Computed values

HSE06//r²SCAN+rVV10 predicts that initially clean a-Al2O3 after O → 2 F exchange at 2.7 O sites per nm² (in-plane supercell area: 1.11 nm2) (remark: a rebuilt layer, which a real surface needn't reach; one patch of a glass that a learned potential made; the slab may be too thin) has a highest occupied level of the slab's upper half (relative to vacuum) of -9.51 eV and a lowest unoccupied level of the slab's upper half (relative to vacuum) of -3.11 eV.
r²SCAN+rVV10 gives β-Si3N4(0001) with 6.0 OH and 6.0 NH per nm² (1.50 nm² cell) a highest occupied level of the slab's upper half (relative to vacuum) of -6.83 eV and a lowest unoccupied level of the slab's upper half (relative to vacuum) of -1.44 eV.
r²SCAN+rVV10 predicts that hydroxylated m-HfO2 (-111) surface, terminal OH density 2.3 nm⁻² and bridging OH density 2.3 nm⁻², following replacement of 4.6 OH nm⁻² by Br (in-plane supercell area: 1.31 nm2) has a highest occupied level of the slab's upper half (relative to vacuum) of -7.14 eV and a lowest unoccupied level of the slab's upper half (relative to vacuum) of -3.24 eV.